[Boltzmann equation in PET-MAD, on a structure that the potential relaxed and DFT didn't] PbLa₂GeMo₂O₁₂ (#15), temperature: 300: mean lattice thermal conductivity at 300 K by the Boltzmann equation in a learned potential = 1.00 W/(m K), lattice thermal conductivity in its best direction at 300 K by the Boltzmann equation in a learned potential = 1.06 W/(m K), lattice thermal conductivity in its worst direction at 300 K by the Boltzmann equation in a learned potential = 0.94 W/(m K), ratio of the best direction's lattice thermal conductivity to the worst's at 300 K by the Boltzmann equation in a learned potential = 1.12, mean lattice thermal conductivity with one isotope of each element at 300 K by the Boltzmann equation in a learned potential = 1.00 W/(m K), mean width of the phonons, as a share of their frequency, at 300 K by the Boltzmann equation in a learned potential = 5.50 %
[Boltzmann equation in PET-MAD, on a structure that the potential relaxed and DFT didn't] CaPt3O6 (Cmmm), temperature: 300: mean lattice thermal conductivity at 300 K by the Boltzmann equation in a learned potential = 44.55 W/(m K), lattice thermal conductivity in its best direction at 300 K by the Boltzmann equation in a learned potential = 53.83 W/(m K), lattice thermal conductivity in its worst direction at 300 K by the Boltzmann equation in a learned potential = 34.22 W/(m K), ratio of the best direction's lattice thermal conductivity to the worst's at 300 K by the Boltzmann equation in a learned potential = 1.57, mean lattice thermal conductivity with one isotope of each element at 300 K by the Boltzmann equation in a learned potential = 45.19 W/(m K), mean width of the phonons, as a share of their frequency, at 300 K by the Boltzmann equation in a learned potential = 0.61 %
[Boltzmann equation in PET-MAD, on a structure that the potential relaxed and DFT didn't] Mg₄ZnS₅ (#156), temperature: 300, grain: 20: mean lattice thermal conductivity at 300 K by the Boltzmann equation in a learned potential = 2.49 W/(m K), lattice thermal conductivity in its best direction at 300 K by the Boltzmann equation in a learned potential = 2.88 W/(m K), lattice thermal conductivity in its worst direction at 300 K by the Boltzmann equation in a learned potential = 1.71 W/(m K), ratio of the best direction's lattice thermal conductivity to the worst's at 300 K by the Boltzmann equation in a learned potential = 1.69, mean lattice thermal conductivity with one isotope of each element at 300 K by the Boltzmann equation in a learned potential = 2.52 W/(m K), mean width of the phonons, as a share of their frequency, at 300 K by the Boltzmann equation in a learned potential = 4.09 %
[Boltzmann equation in PET-OMat, on a structure that the potential relaxed and DFT didn't] TlMnGaO₅ (#55), temperature: 300: mean lattice thermal conductivity at 300 K by the Boltzmann equation in a learned potential = 2.11 W/(m K), lattice thermal conductivity in its best direction at 300 K by the Boltzmann equation in a learned potential = 2.80 W/(m K), lattice thermal conductivity in its worst direction at 300 K by the Boltzmann equation in a learned potential = 1.72 W/(m K), ratio of the best direction's lattice thermal conductivity to the worst's at 300 K by the Boltzmann equation in a learned potential = 1.63, mean lattice thermal conductivity with one isotope of each element at 300 K by the Boltzmann equation in a learned potential = 2.11 W/(m K), mean width of the phonons, as a share of their frequency, at 300 K by the Boltzmann equation in a learned potential = 4.07 %
[Boltzmann equation in PET-MAD, on a structure that the potential relaxed and DFT didn't] CaCdSnP₂ (#166), temperature: 300: mean lattice thermal conductivity at 300 K by the Boltzmann equation in a learned potential = 2.79 W/(m K), mean lattice thermal conductivity with one isotope of each element at 300 K by the Boltzmann equation in a learned potential = 2.89 W/(m K), mean width of the phonons, as a share of their frequency, at 300 K by the Boltzmann equation in a learned potential = 1.92 %, share of the lattice thermal conductivity that is tunnelling between modes at 300 K by the Boltzmann equation in a learned potential = 5.36 %, share of the heat-carrying phonons' scattering that is by four-phonon collisions at 300 K by the Boltzmann equation in a learned potential = 11.4 %, free path beyond which half of the heat is carried at 300 K by the Boltzmann equation in a learned potential = 17.4 nm
[Boltzmann equation in PET-MAD, on a structure that the potential relaxed and DFT didn't] Lu₂HfS₅ (#12), temperature: 300: mean lattice thermal conductivity at 300 K by the Boltzmann equation in a learned potential = 3.80 W/(m K), lattice thermal conductivity in its best direction at 300 K by the Boltzmann equation in a learned potential = 6.45 W/(m K), lattice thermal conductivity in its worst direction at 300 K by the Boltzmann equation in a learned potential = 1.20 W/(m K), ratio of the best direction's lattice thermal conductivity to the worst's at 300 K by the Boltzmann equation in a learned potential = 5.35, mean lattice thermal conductivity with one isotope of each element at 300 K by the Boltzmann equation in a learned potential = 3.81 W/(m K), mean width of the phonons, as a share of their frequency, at 300 K by the Boltzmann equation in a learned potential = 1.70 %
[Boltzmann equation in PET-OMat, on a structure that the potential relaxed and DFT didn't] Lu₂Mn₂O₇ (#227), temperature: 300: mean lattice thermal conductivity at 300 K by the Boltzmann equation in a learned potential = 3.19 W/(m K), lattice thermal conductivity in its best direction at 300 K by the Boltzmann equation in a learned potential = 3.19 W/(m K), lattice thermal conductivity in its worst direction at 300 K by the Boltzmann equation in a learned potential = 3.19 W/(m K), ratio of the best direction's lattice thermal conductivity to the worst's at 300 K by the Boltzmann equation in a learned potential = 1.00, mean lattice thermal conductivity with one isotope of each element at 300 K by the Boltzmann equation in a learned potential = 3.19 W/(m K), mean width of the phonons, as a share of their frequency, at 300 K by the Boltzmann equation in a learned potential = 2.97 %
[Boltzmann equation in PET-OMat, on a structure that the potential relaxed and DFT didn't] Ni₂SiO₄ spinel, temperature: 300 (remark: without scattering by spins): mean lattice thermal conductivity at 300 K by the Boltzmann equation in a learned potential = 24.67 W/(m K), lattice thermal conductivity in its best direction at 300 K by the Boltzmann equation in a learned potential = 24.67 W/(m K), lattice thermal conductivity in its worst direction at 300 K by the Boltzmann equation in a learned potential = 24.67 W/(m K), ratio of the best direction's lattice thermal conductivity to the worst's at 300 K by the Boltzmann equation in a learned potential = 1.00, mean lattice thermal conductivity with one isotope of each element at 300 K by the Boltzmann equation in a learned potential = 25.27 W/(m K), lattice thermal conductivity along a at 300 K by the Boltzmann equation in a learned potential = 24.67 W/(m K)
[Boltzmann equation in PET-MAD, on a structure that the potential relaxed and DFT didn't] NaTaTeSe (#186), temperature: 300: mean lattice thermal conductivity at 300 K by the Boltzmann equation in a learned potential = 4.78 W/(m K), lattice thermal conductivity in its best direction at 300 K by the Boltzmann equation in a learned potential = 6.32 W/(m K), lattice thermal conductivity in its worst direction at 300 K by the Boltzmann equation in a learned potential = 1.69 W/(m K), ratio of the best direction's lattice thermal conductivity to the worst's at 300 K by the Boltzmann equation in a learned potential = 3.74, mean lattice thermal conductivity with one isotope of each element at 300 K by the Boltzmann equation in a learned potential = 4.83 W/(m K), mean width of the phonons, as a share of their frequency, at 300 K by the Boltzmann equation in a learned potential = 1.27 %
[Boltzmann equation in PET-MAD, on a structure that the potential relaxed and DFT didn't] CdInSbTe (#160), temperature: 300: mean lattice thermal conductivity at 300 K by the Boltzmann equation in a learned potential = 5.98 W/(m K), lattice thermal conductivity in its best direction at 300 K by the Boltzmann equation in a learned potential = 6.08 W/(m K), lattice thermal conductivity in its worst direction at 300 K by the Boltzmann equation in a learned potential = 5.78 W/(m K), ratio of the best direction's lattice thermal conductivity to the worst's at 300 K by the Boltzmann equation in a learned potential = 1.05, mean lattice thermal conductivity with one isotope of each element at 300 K by the Boltzmann equation in a learned potential = 6.04 W/(m K), mean width of the phonons, as a share of their frequency, at 300 K by the Boltzmann equation in a learned potential = 1.57 %
[Boltzmann equation in PET-MAD, on a structure that the potential relaxed and DFT didn't] GaSiAsSe (#187), temperature: 300: mean lattice thermal conductivity at 300 K by the Boltzmann equation in a learned potential = 44.51 W/(m K), lattice thermal conductivity in its best direction at 300 K by the Boltzmann equation in a learned potential = 65.96 W/(m K), lattice thermal conductivity in its worst direction at 300 K by the Boltzmann equation in a learned potential = 1.62 W/(m K), ratio of the best direction's lattice thermal conductivity to the worst's at 300 K by the Boltzmann equation in a learned potential = 40.65, mean lattice thermal conductivity with one isotope of each element at 300 K by the Boltzmann equation in a learned potential = 46.39 W/(m K), mean width of the phonons, as a share of their frequency, at 300 K by the Boltzmann equation in a learned potential = 0.43 %
[Boltzmann equation in PET-MAD, on a structure that the potential relaxed and DFT didn't] HgCd₃Se₄ (#215), temperature: 300: mean lattice thermal conductivity at 300 K by the Boltzmann equation in a learned potential = 1.06 W/(m K), lattice thermal conductivity in its best direction at 300 K by the Boltzmann equation in a learned potential = 1.06 W/(m K), lattice thermal conductivity in its worst direction at 300 K by the Boltzmann equation in a learned potential = 1.06 W/(m K), ratio of the best direction's lattice thermal conductivity to the worst's at 300 K by the Boltzmann equation in a learned potential = 1.00, mean lattice thermal conductivity with one isotope of each element at 300 K by the Boltzmann equation in a learned potential = 1.07 W/(m K), mean width of the phonons, as a share of their frequency, at 300 K by the Boltzmann equation in a learned potential = 4.16 %
[Boltzmann equation in PET-MAD, on a structure that the potential relaxed and DFT didn't] Cu₃NbTeSe₃ (#160), temperature: 300: mean lattice thermal conductivity at 300 K by the Boltzmann equation in a learned potential = 1.86 W/(m K), lattice thermal conductivity in its best direction at 300 K by the Boltzmann equation in a learned potential = 1.90 W/(m K), lattice thermal conductivity in its worst direction at 300 K by the Boltzmann equation in a learned potential = 1.84 W/(m K), ratio of the best direction's lattice thermal conductivity to the worst's at 300 K by the Boltzmann equation in a learned potential = 1.04, mean lattice thermal conductivity with one isotope of each element at 300 K by the Boltzmann equation in a learned potential = 1.87 W/(m K), mean width of the phonons, as a share of their frequency, at 300 K by the Boltzmann equation in a learned potential = 4.65 %
[Boltzmann equation in PET-OMat, on a structure that the potential relaxed and DFT didn't] NiSnSi₂O₇ (#5), temperature: 300: mean lattice thermal conductivity at 300 K by the Boltzmann equation in a learned potential = 4.17 W/(m K), lattice thermal conductivity in its best direction at 300 K by the Boltzmann equation in a learned potential = 5.00 W/(m K), lattice thermal conductivity in its worst direction at 300 K by the Boltzmann equation in a learned potential = 3.38 W/(m K), ratio of the best direction's lattice thermal conductivity to the worst's at 300 K by the Boltzmann equation in a learned potential = 1.48, mean lattice thermal conductivity with one isotope of each element at 300 K by the Boltzmann equation in a learned potential = 4.20 W/(m K), mean width of the phonons, as a share of their frequency, at 300 K by the Boltzmann equation in a learned potential = 2.60 %
[Boltzmann equation in PET-OMat, on a structure that the potential relaxed and DFT didn't] Mn2ClF3 (P4/m), temperature: 300: mean lattice thermal conductivity at 300 K by the Boltzmann equation in a learned potential = 2.66 W/(m K), lattice thermal conductivity in its best direction at 300 K by the Boltzmann equation in a learned potential = 5.10 W/(m K), lattice thermal conductivity in its worst direction at 300 K by the Boltzmann equation in a learned potential = 1.44 W/(m K), ratio of the best direction's lattice thermal conductivity to the worst's at 300 K by the Boltzmann equation in a learned potential = 3.56, mean lattice thermal conductivity with one isotope of each element at 300 K by the Boltzmann equation in a learned potential = 2.66 W/(m K), mean width of the phonons, as a share of their frequency, at 300 K by the Boltzmann equation in a learned potential = 3.88 %
[Boltzmann equation in PET-OMat, on a structure that the potential relaxed and DFT didn't] Mg₄VO₅ (#166), temperature: 300 (remark: without scattering by spins): mean lattice thermal conductivity at 300 K by the Boltzmann equation in a learned potential = 20.33 W/(m K), lattice thermal conductivity in its best direction at 300 K by the Boltzmann equation in a learned potential = 22.77 W/(m K), lattice thermal conductivity in its worst direction at 300 K by the Boltzmann equation in a learned potential = 15.47 W/(m K), ratio of the best direction's lattice thermal conductivity to the worst's at 300 K by the Boltzmann equation in a learned potential = 1.47, mean lattice thermal conductivity with one isotope of each element at 300 K by the Boltzmann equation in a learned potential = 21.68 W/(m K), lattice thermal conductivity along a at 300 K by the Boltzmann equation in a learned potential = 22.77 W/(m K)